Computed values

| Formula | System | Theory | e33^clamped-ion [C/m2] | Internal-strain term of e33 [C/m2] | Clamped-ion component C33 of the elastic tensor [GPa] |
|---|---|---|---|---|---|
| In-doped wurtzite Ga0.75Sc0.25N with In on 2.08% of cation sites | zero external stress, random alloy modelled by one Ga35Sc12InN48 SQS, no domain walls | r²SCAN+rVV10 | -0.88 | 2.39 | 381 |
| wurtzite ZnO with Be on 25% of the cation sites | (0001) film at 0% biaxial strain, one quasi-random Zn36Be12O48 cell, single domain | r²SCAN+rVV10 | -0.65 | 1.77 | 351 |
| Sr-substituted polar orthorhombic HfO2 with Sr on 3.12% of cation sites and 1.56% of the O sites vacant to compensate it | (001)-oriented film, ε = +1% (biaxial), one Hf31SrO63 special quasirandom structure, monodomain, x1 along the long cell axis, x3 along P referenced to fluorite | r²SCAN+rVV10 | 0.56 | -2.23 | 432 |
| Lu-doped wurtzite AlN with Lu on 33.3% of cation sites | (0001)-oriented film at -1% biaxial strain, single Al32Lu16N48 special quasirandom structure, monodomain | r²SCAN+rVV10 | -0.55 | 2.42 | 380 |
| Cd-doped wurtzite ZnO with Cd on 4.17% of cation sites | zero external stress, random alloy modelled by one Zn46Cd2O48 SQS, no domain walls | r²SCAN+rVV10 | -0.68 | 2.03 | 308 |
| Sr-substituted polar orthorhombic Hf0.5Zr0.5O2 with Sr on 6.25% of cation sites and 3.12% of the O sites vacant to compensate it | (111)-oriented film, ε = +2% (biaxial), one Hf15Zr15Sr2O62 special quasirandom structure, monodomain, x1 along the long cell axis, x3 along P referenced to fluorite | r²SCAN+rVV10 | 0.52 | -2.03 | 400 |
| ZrO2 (polar orthorhombic, No. 29) doped with La and W on 6.25% and 3.12% of the cation sites respectively | fully relaxed, one Zr29La2WO64 special quasirandom structure (SQS), single-domain, x_1 along the long axis and x_3 along P, with P referenced to fluorite | r²SCAN+rVV10 | 0.65 | -2.64 | 415 |
| In-doped wurtzite Al0.67Sc0.33N with In on 2.08% of cation sites | zero external stress, random alloy modelled by one Al31Sc16InN48 SQS, no domain walls | r²SCAN+rVV10 | -0.52 | 3.02 | 362 |